DFT results

LiZnPS4 [I-4, No. 82] (-3% (001) biaxial strain) was studied in DFT (PBEsol), where its (001) out-of-plane strain equals 3.848 %.